Calculated properties

nitrided SiO2/4H-SiC (polar faces), Si atom (bonded to 1 H at 1.46 Å, 2 O at 1.61 to 1.66 Å and 1 N at 1.73 Å; bonded to the added H; 1.8 Å into the amorphous SiO2 from the interface at the Si face (0001) of 4H-SiC) at an O vacancy with added 2 H (charge +2; 1.3 Å into the amorphous SiO2 from the interface at the Si face (0001) of 4H-SiC) in a stack; PBEsol ΔSCF on HSE06 geometries (remark: atoms' shifts narrowly missed their lab check; one small model of the interface; the frozen core made Si's shifts 12% too large in test molecules); core-level Si 2p binding-energy shift (relative to the same atom without the defect) 0.02 eV; initial-state part of the Si 2p shift (relative to the same atom without the defect) 0.13 eV; final-state (screening) part of the Si 2p shift (relative to the same atom without the defect) -0.11 eV
SiO2 on Si(001), Si atom (bonded to 4 Si at 2.35 to 2.54 Å; 4.2 Å from the defect's centre; 6.6 Å into the Si from the other interface) at interstitial H (charge -1; 8.9 Å into the Si from the interface) in a stack; PBEsol ΔSCF on HSE06 geometries (remark: atoms' shifts narrowly missed their lab check; one small model of the interface; the frozen core made Si's shifts 12% too large in test molecules); core-level Si 2p binding-energy shift (relative to the same atom without the defect) -0.66 eV; initial-state part of the Si 2p shift (relative to the same atom without the defect) -0.56 eV; final-state (screening) part of the Si 2p shift (relative to the same atom without the defect) -0.10 eV